Simulation summary

Q: What does BEEF-vdW give for MoSe3 (space group Cmcm)?
A: The energy of formation is -0.02 eV/atom.

Task: estimate the DFT-PBEsol result for ordered Mg0.5Hg0.5S (space group Pmn21, #31).
Answer: energy of formation -0.79 eV/atom

Task: estimate the rev-vdW-DF2 result for Ga6Te4SeS (space group Cm, #8) (remark: doubtful: it includes the strain energy of another functional's geometry).
Answer: energy of formation -0.42 eV/atom

Task: estimate the DFT-HSE06 result for Hg5S2Te3 (space group I-4m2) (remark: doubtful: it includes the strain energy of another functional's geometry).
Answer: energy of formation -0.24 eV/atom

Q: What does PET-OMat-S (machine-learned potential) give for HfZr2S6 (space group P-31m, #162) (remark: doubtful: it includes the strain energy of another functional's geometry)?
A: The energy of formation is -1.56 eV/atom.

Task: estimate the PET-MAD-S 1.6 (machine-learned potential) result for Ti4NbGe3 (space group I4/mcm, #140).
Answer: energy of formation -0.70 eV/atom

Task: estimate the DFT-PBEsol result for Cd4FeOTeSe3 (space group P1, #1).
Answer: energy of formation -0.45 eV/atom

Task: estimate the PET-OMat-S (machine-learned potential) result for Na3LiAu4Br8 (space group R-3m, #166).
Answer: energy of formation -0.93 eV/atom

Task: estimate the DFT (LDA) result for ordered CaAl3.5Ga0.5 (space group C222, #21) (remark: doubtful: it includes the strain energy of another functional's geometry).
Answer: energy of formation -0.23 eV/atom

Q: What does DFT-r2SCAN give for Cr6RuPd (space group Pm-3) (remark: doubtful: it includes the strain energy of another functional's geometry)?
A: The energy of formation is 0.39 eV/atom.

Task: estimate the MACE-MPA-0 (machine-learned potential) result for Cu4Cd2Ge2SeSTe6 (space group Cm, #8).
Answer: energy of formation -0.25 eV/atom

Q: What does PET-OMat-S (machine-learned potential) give for Cd5Sn3S8 (space group Pmm2, #25)?
A: The energy of formation is -0.47 eV/atom.

Task: estimate the DFT-r2SCAN result for BaAgCrTe3 (space group P21/m, #11) (remark: doubtful: it includes the strain energy of another functional's geometry).
Answer: energy of formation -0.87 eV/atom

Q: What does DFT-PBEsol give for BaAgCuS2 (space group Cmme)?
A: The energy of formation is -0.94 eV/atom.

Q: What does DFT-HSE06 give for Hg2Zn3Se3Te2 (space group Cm, #8)?
A: The energy of formation is -0.55 eV/atom.

Task: estimate the MS-B86bl result for Ga3B2P3Sb2 (space group R3m) (remark: doubtful: it includes the strain energy of another functional's geometry).
Answer: energy of formation 0.04 eV/atom

Task: estimate the DFT-PBEsol result for Ta4TiC5 (space group Immm, #71).
Answer: energy of formation -0.77 eV/atom

Task: estimate the HSE06+D3(BJ) result for an isolated sheet of HfZr2STe5 (space group Cm, #8) (1 layer thick) (remark: doubtful: it includes the strain energy of another functional's geometry).
Answer: energy of formation -0.95 eV/atom

Q: What does DFT-r2SCAN give for BaTa2Se2S4 (space group Cm, #8)?
A: The energy of formation is -1.26 eV/atom.

Task: estimate the MACE-MPA-0 (machine-learned potential) result for Zn2In2O5 (space group R3m).
Answer: energy of formation -1.59 eV/atom

Q: What does DFT-PBEsol give for Mg5Pt6In (space group Immm, #71)?
A: The energy of formation is -0.78 eV/atom.

Q: What does DFT-PBEsol give for TiMo3 (space group Immm, #71)?
A: The energy of formation is -0.15 eV/atom.

Task: estimate the DFT-r2SCAN result for Mg6Pd2Zn (space group P-3m1).
Answer: energy of formation -0.35 eV/atom

Task: estimate the rVV10 result for Hf2ZrTiTe8 (space group C2/m, #12).
Answer: energy of formation -0.75 eV/atom